Calculated properties

At the DFT-PBEsol level, a substitutional N impurity at the O site (N(O)) in CoPdOS (space group R3m) (1 in every 7 substituted) shows a lattice constant a of 3.008 Å, a lattice constant c of 19.12 Å, a mean distance from the doped site to its 4 nearest neighbours of 1.906 Å and a change in volume per atom of -0.367 %. According to DFT-PBE, the (0 0 1) SnSTe surface (space group F4̄3m) (t_film = 5.6 Å) has a density of states within about 0.2 eV of the Fermi level of 0.381 states/eV per atom.